Task: estimate the r2SCAN+rVV10 result for CrK6P4 (space group P63mc).
Answer: net spin moment 0.00 μB/atom

Q: What does DFT-r2SCAN give for RbLa(CO3)2 (space group C2/c)?
A: The CBM effective mass is 2.70 m_e.

Task: estimate the DFT-HSE06 result for K2Co(C2O4)2·6H2O (space group P21/c).
Answer: calculated minimum direct energy gap 4.51 eV

Q: What does r2SCAN+rVV10 give for SnPb2As2S6 (space group P-3)?
A: The average volume per atom is 25.6 Å³ per atom.

Q: What does DFT-r2SCAN give for calciotantite (Ta4CaO11)?
A: The CBM effective mass is 2.80 m_e.

Task: estimate the DFT-r2SCAN result for Eu4LiB3N6 (space group Im-3m).
Answer: net magnetization 1.66 T and spin polarisation at the Fermi level 100 %

Task: estimate the DFT-HSE06 result for Li4Au2CdGe (space group P-4m2).
Answer: calculated E_g 0.00 eV

Q: What does DFT-r2SCAN give for HfRh5Zn4 (space group P4/mmm)?
A: The mean Hf Bader volume is 11.9 Å3, the mean Rh Bader volume is 17.1 Å3 and the mean Zn Bader volume is 10.9 Å3.

Q: What does DFT-r2SCAN give for In2Pd3Mg3 (space group Immm)?
A: The interband part of Im ε(ω) at a photon energy of 3 eV is 6.8 and the interband part of Im ε(ω) at a photon energy of 5 eV is 4.1.

Task: estimate the DFT-r2SCAN result for Mg2YLiS4 (space group P2/m).
Answer: mean Li Bader volume 3.8 Å3, mean Y Bader volume 13.9 Å3, mean Mg Bader volume 5.7 Å3 and mean S Bader volume 30.5 Å3

Task: estimate the r2SCAN+U+rVV10 result for FeTlBr4 (space group I41/amd).
Answer: centre of gravity of the occupied Br 4p states with respect to the top of the valence band -1.40 eV

Q: What does DFT-r2SCAN give for Sr4Rh3C5 (space group C2/m)?
A: The average volume per atom is 19.0 Å³ per atom.

Q: What does r2SCAN+rVV10 give for GaSr3P3 (space group Pnma)?
A: The shortest Ga–P distance is 2.41 Å and the shortest Sr–P distance is 2.96 Å.

Task: estimate the DFT-r2SCAN result for Ta3W2 (space group I4/mmm).
Answer: interband part of Im ε(ω) at a photon energy of 3 eV 18 and interband part of Im ε(ω) at a photon energy of 5 eV 19

Q: What does r2SCAN+rVV10 give for InMgKCl6 (space group P-31c)?
A: The number of electrons in occupied 3p states per K atom is 6.0, the centre of gravity of the occupied K 3p states with respect to the top of the valence band is -10.77 eV, the number of electrons in occupied 5s states per In atom is 0.8, the centre of gravity of the occupied In 5s states with respect to the top of the valence band is -5.71 eV, the number of electrons in occupied 5p states per In atom is 1.4 and the number of electrons in occupied 3p states per Cl atom is 5.6.

Task: estimate the r2SCAN+rVV10 result for ZrMgBa2S5 (space group Cmc21).
Answer: elastic constant C44 27.3 GPa, elastic constant C55 31.1 GPa and elastic constant C66 32.8 GPa

Task: estimate the r2SCAN+rVV10 result for BiHgSbS4 (space group C2/m).
Answer: in-plane electron mass 0.37 m_e, density of states effective mass for electrons 0.35 m_e, conduction-band effective DOS at 300 K 5.2e+18 per cm³, energy of the next conduction band above the lowest one 0.42 eV, hole mass 0.57 m_e and hole eff. mass (in-plane) 0.41 m_e

Task: estimate the DFT-r2SCAN result for GaAgPd5 (space group P4/mmm).
Answer: lightness in the CIE L*a*b* color space 81, a* 0.00, CIELAB b* 4 and chroma (C*_ab) 4

Q: What does DFT-r2SCAN give for Pt3Fe2V (space group P4/mmm)?
A: The net spin moment is 0.00 μB/atom.

Task: estimate the DFT-r2SCAN result for SrLaAg2 (space group P4/mmm).
Answer: plasma energy 4.20 eV, rms Fermi velocity ⟨v_F²⟩^(1/2) 5.00 ×10⁵ m/s, ρ_0λ product 14.6 ×10⁻¹⁶ Ω m², lowest plasma frequency ω_p 3.59 eV, maximum plasma frequency 4.47 eV and resistivity–mean free path product along the best axis 13.1 ×10⁻¹⁶ Ω m²

Task: estimate the DFT-r2SCAN result for CuSc2Sb4 (space group P-4m2).
Answer: number of electrons in occupied 3d states per Sc atom 1.9, normalized first moment of the occupied Sc 3d projected density of states about E_F -1.94 eV, number of electrons in occupied 3d states per Cu atom 9.7, normalized first moment of the occupied Cu 3d projected density of states about E_F -3.77 eV, number of electrons in occupied 5s states per Sb atom 1.7 and normalized first moment of the occupied Sb 5s projected density of states about E_F -9.43 eV

Q: What does DFT-r2SCAN give for ZnCuMg2 (space group P4/mmm)?
A: The position of the reflectivity dip is 480 nm and the reflectivity at the dip wavelength is 80 %.

Task: estimate the r2SCAN+U result for MnHf4P6O24 (space group R-3).
Answer: shortest P–O distance 1.51 Å, shortest Hf–O distance 2.00 Å and shortest Mn–O distance 2.28 Å

Task: estimate the r2SCAN+U result for CrBaSi4O10 (space group P4/ncc).
Answer: mean Ba Bader volume 24.5 Å3, mean Cr Bader volume 16.6 Å3, mean Si Bader volume 2.7 Å3 and mean O Bader volume 17.6 Å3

Task: estimate the DFT-r2SCAN result for GaPt4Sr2Si3 (space group P-4m2).
Answer: ε_1 at 633 nm -8.6 and absorptive part ε_2 of the complex permittivity for 633 nm light 14

Task: estimate the r2SCAN+rVV10 result for Y4SbAsTe2 (space group P2/m).
Answer: elastic constant C46 22.0 GPa

Q: What does r2SCAN+U give for FeMgRbF6 (space group Imma)?
A: The effective mass of holes in the a direction is 11 m_e.

Task: estimate the DFT-r2SCAN result for CoNdGe (space group P4/nmm).
Answer: V_zz(Co) -2.43 ×10²¹ V/m², EFG asymmetry parameter η at the Co site 0.16, Co quadrupolar coupling magnitude 24.7 MHz, highest nuclear quadrupole resonance frequency of cobalt 5.27 MHz, V_zz(Ge) 1.16 ×10²¹ V/m² and EFG asymmetry parameter η at the Ge site 0.70

Q: What does r2SCAN+U give for CaTaWO6 (space group P42nm)?
A: The CBM effective mass is 2.50 m_e.

Task: estimate the DFT-r2SCAN result for CrNaKO4 (space group P3m1).
Answer: valence-band separation E_v1 − E_v2 0.01 eV

Task: estimate the DFT-r2SCAN result for InRu2Mg2 (space group Cmmm).
Answer: ΔH_f -0.07 eV per atom

Q: What does r2SCAN+U give for CrCeBa2O6 (space group I4/mmm)?
A: The net spin moment is 0.00 μB/atom.